First-principles data

Formula	Symmetry	Method	Cohesive energy with spin-orbit coupling [eV/atom]
Rb4Hf3S14	C2/c	r2SCAN+rVV10	4.39
C12H34Cl2N4O2P2Pt	P-1, #2	r2SCAN+rVV10	4.06
NaTa2Si2O8(PO4)	Cc	DFT (r2SCAN)	6.40
La2WC3	Cmce, #64	DFT (r2SCAN)	6.64
K2PtO3	P63/mcm, #193	DFT (r2SCAN)	3.81
C12H36Cl2P4W	I-42m, #121	r2SCAN+rVV10	3.91
MgZrWO6	P42nm, #102	DFT (r2SCAN)	6.49
RbCaIrH6	F-43m	DFT (r2SCAN)	3.12
LiScHfS4	Imma, #74	DFT (r2SCAN)	5.27
osmium oxide pentafluoride	Pna21, #33	r2SCAN+rVV10	4.00
LuCuW2O8	P2/c, #13	DFT (r2SCAN)	6.27
K2Hf3OF12	R-3m	DFT (r2SCAN)	5.75